## wurtzite AlN (P6_3mc), nitrogen-site silicon (SiN), charge state +1, 2 unpaired electrons
GGA-PBEsol results
remark: from a small supercell, whose images affect the defect strongly; sensitive to a small gap between the defect's levels
Si self-force constant along the softest principal axis: 11.3 eV/Å²
intermediate principal on-site spring constant k_mid of silicon: 12.4 eV/Å²
largest eigenvalue of the on-site force-constant matrix of Si: 15.9 eV/Å²